First-principles data

CH3CH2O on MeCp-covered Ru(0001) (MeCp coverage 1.9 nm⁻²), in-plane cell area 1.59 nm²; r2SCAN+rVV10//rev-vdW-DF2 (remark: the same calculation in rev-vdW-DF2 missed its lab check on clean surfaces); E_form (ref. CH4(g), H2O(g), H2(g)): 0.85 eV